CaCr₃Ti₄O₁₂ (space group Im-3) by PBE+U -> net magnetic moment 0.60 μB per atom
MnFePdNi₅ (space group P4/mmm) by DFT (LDA) (remark: doubtful) -> net magnetic moment 1.18 μB per atom
LiMnGaF₆ (space group P321) by PBE+U -> net magnetic moment 0.56 μB per atom
MnZnS₂ (space group Cm), -1.5% biaxial strain in the (010) plane by DFT-PBEsol -> net magnetic moment 0.00 μB per atom
TiCo₂Ni (space group P4/mmm), -1.6% biaxial strain in the (100) plane by DFT (LDA) -> net magnetic moment 0.27 μB per atom
Co₂HfO₅ (space group Cmcm) by DFT (r2SCAN) -> net magnetic moment 0.00 μB per atom
body-centered cubic Ni by DFT-PBEsol -> net magnetic moment 0.57 μB per atom [experiment: Ni (bcc, Im-3m): saturation moment per atom 0.52 μB (film, grown on GaAs(100), thickness up to 3.5 nm)]
Cu₂GaVSe₄ (space group I-4), on the lattice of Cu2GaAlSe4 by DFT-PBEsol -> net magnetic moment 0.25 μB per atom
La3Co2Ga5Sn4 (space group Immm) by DFT-PBE -> net magnetic moment 0.00 μB per atom
MnFeSe₂ (space group P-3m1), -2.4% uniaxial strain along [0001] by optB88-vdW -> net magnetic moment 1.24 μB per atom
CuCrS₂ (space group R3m) by PBEsol+U -> net magnetic moment 0.75 μB per atom
half-Heusler GdNiSb by PBE+U -> net magnetic moment 2.33 μB per atom
Fe₃Ni₂ (space group Fmmm), +1% biaxial strain in the (001) plane by LDA (VWN) -> net magnetic moment 1.59 μB per atom [experiment: unstrained Fe0.6Ni0.4 (alloy, Fm-3m): saturation moment per atom 1.82 μB]
CuFeOSe (space group P3m1) by DFT (r2SCAN) (remark: not the ground state) -> net magnetic moment 1.12 μB per atom
CoCu (space group P3m1), -1.5% biaxial strain in the (0001) plane by DFT-PBE -> net magnetic moment 0.79 μB per atom
Cr₂S₃ (space group R-3), +0.8% uniaxial strain along [0001] by DFT (LDA) -> net magnetic moment 0.00 μB per atom
OsFe₂Rh₁₁C₆ (space group Cm) by DFT-PBE -> net magnetic moment 0.23 μB per atom
CoNi2 (space group P-3m1), +4.5% shear strain between [1-100] and [0001] by DFT-PBEsol -> net magnetic moment 0.98 μB per atom
Mn₃BN₃ (space group P4/mmm) by rVV10 -> net magnetic moment 1.37 μB per atom
Li2Ni3TeO8 (space group R-3m) by DFT (r2SCAN) -> net magnetic moment 0.29 μB per atom
Ru2Cr4O11 (space group C2/m) by DFT (r2SCAN) -> net magnetic moment 0.59 μB per atom
O3-NaCrO₂ (space group R-3m), on the lattice of NaGaO2 by DFT (LDA) -> net magnetic moment 0.75 μB per atom
FePt₂Ni₅ (space group P4/mmm), -0.75% biaxial strain in the (001) plane by DFT (LDA) -> net magnetic moment 0.78 μB per atom
Na₃VS₂O₉ (space group P2₁/m) by DFT (r2SCAN) -> net magnetic moment 0.13 μB per atom
VOCl (space group Pmmn), -2.4% biaxial strain in the (001) plane, other dimensions held by rev-vdW-DF2 -> net magnetic moment 0.67 μB per atom
La₃MnBr₃ (space group Pm-3m) by DFT-PBE (remark: not the ground state) -> net magnetic moment 0.17 μB per atom
MgFe2F8 (space group I422) by PBE+U -> net magnetic moment 0.00 μB per atom
Pt4CoAl3 (space group P3m1) by DFT-PBEsol -> net magnetic moment 0.14 μB per atom
FeCoPt (space group P3m1) by DFT-PBE -> net magnetic moment 1.58 μB per atom
MnCl₂ (space group C2/m), -3% biaxial strain in the (001) plane by DFT (LDA) -> net magnetic moment 0.00 μB per atom
V₃Pd₂₀B₆ (space group Fm-3m) by DFT-PBE -> net magnetic moment 0.06 μB per atom
1T-CrSe₂ by LDA (VWN) -> net magnetic moment 0.72 μB per atom